r2SCAN predicts that a (211)-oriented surface of orthorhombic scandium oxide (#60) has a surface formation energy of 1.52 J/m².

PBEsol predicts that a (11-22)-oriented surface of hexagonal Zr5Ge3O (#193) has an E_vac − EF of 3.70 eV.

r2SCAN gives NaHg2 (P6/mmm) an incompressibility of 29 GPa.

r2SCAN predicts that trigonal Sc11Hg4B20 (#164) has a ΔHf of -0.79 eV per atom.

r2SCAN+rVV10 predicts that orthorhombic Bi3Sb2Br15 (#36) has a density of 5.45 g/cm³, a signed distance to the hull of all other phases (positive above) of 11 meV/atom and a cohesive energy per atom of 2.52 eV per atom.

r2SCAN+U+rVV10 gives orthorhombic LiCrF6 (#33) (remark: the magnetic order is undecided) a largest site-resolved magnetic moment of 0.87 Bohr magnetons, a saturation magnetisation μ_0M_s of 0.12 T and an energy of the lowest non-ferromagnetic order relative to the ferromagnetic state of 0.0 meV per magnetic atom.

r2SCAN predicts that trigonal Fe7Ni2 (#164) has a Wulff shape elongation of 1, a flatness of the minimum-surface-energy crystal shape of 1, an average surface energy of the equilibrium crystal shape of 2.47 J/m², a formation energy of a 5-nanometer particle of 0.183 eV per atom and a Wadell sphericity of the Wulff polyhedron of 0.97.

r2SCAN gives ZrGeAs (P4/nmm) a shear modulus of 66 GPa and a Young's modulus of 166 GPa.